Simulation summary

We ran r2SCAN+rVV10 on a (100)-oriented surface of Rh2 Si1 (Pnma) (5.4-Å-thick slab) and found that its surface energy per unit area is 2.68 J/m2. We ran SevenNet-0 (machine-learned potential) on La5 P4 S1 (I4/mmm) and found that its formation enthalpy is -1.73 eV/atom. We ran r²SCAN on a (100)-oriented surface of ordered Mg0.5Cd0.5S (P-4m2) (14.2-Å-thick slab) and found that its E_vac − E_VBM is 6.34 eV. We ran r²SCAN on Bi1 Ge1 Sc4 Te2 (P2/m) and found that its θD from the mean sound velocity is 301.7 K. We ran SevenNet-l3i5 (machine-learned potential) on In2 Pd1 Pt1 (P4/mmm) and found that its mixing energy relative to PdIn and PtIn in the Pm-3m structure is 3.308 meV atom⁻¹. When a (110)-oriented surface of Au2 Ga1 Sb1 (I-42d) (9.6-Å-thick slab) is calculated with rMS-RPBEl (remark: doubtful: the cell's symmetry or starting geometry may have kept it from a lower structure), the vacuum work function is 4.52 eV. We ran GGA-PBEsol on a (110)-oriented surface of Fe1 Zn2 (I4/mmm) (9.1-Å-thick slab) and found that its net magnetization is 0.76 μ_B/atom. We ran MGGAC on the (0001) surface of In2Te (P-3m1) (16.6 Å film) and found that its vacuum work function is 3.87 eV. We ran N12 on a 2D sheet of ordered ScOCl0.5Br0.5 (Pmm2) (3 monolayers) and found that its harmonic average of the effective mass of holes over crystal directions is 1.223 m0. When the (11-20) surface of MnFe3Ni (R3m) (7.3 Å film) is calculated with r²SCAN (remark: doubtful: it includes the strain energy of another functional's geometry), the surface energy per unit area is 1.64 J/m2. When a (110)-oriented surface of Br3 K1 Sr1 (Cmcm) (12.6-Å-thick slab) is calculated with WC (remark: doubtful: it includes the strain energy of another functional's geometry), the surface energy per unit area is 0.25 J/m2. When Pt_Ti (3-fold site) in Ti3C2Si MAX phase (on 1 of 24 sublattice sites) is calculated with r²SCAN, the ΔE_sub is 3.05 eV. When C_N in N1 Sc1 Zr1 (P3m1) (on 1 of 9 sublattice sites) is calculated with r2SCAN+D3(BJ)-ATM, the ΔE_sub is 2.16 eV. We ran LDA on a neutral Si vacancy in PuSi2 (P6/mmm) (36-atom cell, Pu-rich) (remark: not the ground state) and found that its formation enthalpy is 0.16 eV. When Re_Mo in C1 Mo1 V1 (P3m1) (doped with 11.1% rhenium) is calculated with r2SCAN+SOC, the electronic density of states near the Fermi level (within about 0.4 eV) is 0.489 states/eV per atom. When neutral S_Ga (next to 1 Ga, 2 S and 1 Se) in a sheet of ordered GaSe0.5S0.5 (32-atom host supercell) is calculated with HISS (remark: doubtful), the E_vac − E_CBM is 4.91 eV. When a (11-20)-oriented surface of Cu1 Si1 Y1 (P6_3/mmc) (6.1-Å-thick slab) is calculated with GGA-PBEsol, the vacuum work function is 4.12 eV. We ran GGA-PBEsol on K8Na4P2BiSb (Imm2) and found that its mixing energy relative to K4Na2PSb and K4Na2PBi in the P-6m2 structure is 0.200 meV atom⁻¹. When P_C (next to 4 Si) in C3 Si2 W1 (P3m1) (on 1 of 12 sublattice sites) is calculated with r²SCAN, the ΔE_sub is 1.20 eV. We ran HISS on hollandite-type manganese(IV) oxide (remark: not the ground state) and found that its calculated band gap is 3.69 eV. Experimentally, it has a band gap of 1.3 eV (α). We ran HISS on Ag5 Na7 O16 Sb4 (P2) and found that its harmonic average of the effective mass of holes over crystal directions is 1.660 m0. We ran HSE on Sb_Te (site 2 of 2) in Ag2 Ba1 Te2 (Pnma) (on 1 of 16 sublattice sites) and found that its calculated largest spacing between adjacent energy levels near the Fermi level is 1.195 eV and its calculated ε(lowest unoccupied) − ε(highest occupied) is 0.000 eV. We ran HSE03 on a (10-10)-oriented surface of Ge2 Pd6 Sb1 (P-62m) (18.5-Å-thick slab) (remark: doubtful: it includes the strain energy of another functional's geometry) and found that its surface energy per unit area is 1.25 J/m2. We ran PBEsol+DMFT on Cl6 Cs2 Na1 Ti1 (Fm-3m) and found that its largest long-lived d-shell local moment in the paramagnetic state is 0.995 Bohr magnetons and its largest instantaneous d-electron local moment is 1.377 Bohr magnetons. We ran r²SCAN on the (001) surface of FeAs4 (C2/m) (9.3 Å film) and found that its electronic density of states near the Fermi level (within about 0.2 eV) is 0.480 states/eV per atom. We ran SevenNet-l3i5 (machine-learned potential) on a (110)-oriented surface of Ir1 Ti2 V2 (I4/mmm) (4.3-Å-thick slab) and found that its surface energy per unit area is 1.77 J/m2. We ran r²SCAN on neutral V_W (site 2 of 8) in ordered Ta0.75Nb0.25W2 (P3m1) (36-atom host supercell) and found that its electronic density of states near the Fermi level (within about 0.4 eV) is 0.587 states/eV per atom. When VMo2O8 (P-3m1) is calculated with rev-vdW-DF2, the formation enthalpy is -2.18 eV/atom. When Eu_Ba in As1 Ba4 (I4/m) (on 1 of 20 sublattice sites) is calculated with HISS, the electronic density of states near the Fermi level (within about 0.4 eV) is 0.728 states/eV per atom, the spin polarisation near the Fermi level is 1.54 %, the net spin magnetisation per cell is 6.481 Bohr magnetons and the maximum local spin moment is 7.040 Bohr magnetons. When a (100)-oriented surface of Ge1 Hg1 Te4 Tl2 (I-42m) (12.5-Å-thick slab) is calculated with HSE, the E_vac − E_CBM is 4.44 eV. We ran rev-vdW-DF2 on Au2 Ge2 Sc1 Y1 (P3m1) (remark: doubtful: the average over energy may be far from the value at the Fermi level itself, and can even change the other way) and found that its electronic density of states near the Fermi level (within about 0.4 eV) is 0.418 states/eV per atom. We ran HSE on a sheet of MgCd2Cl6 and found that its calculated largest spacing between adjacent energy levels near the Fermi level is 5.589 eV and its calculated ε(lowest unoccupied) − ε(highest occupied) is 5.589 eV.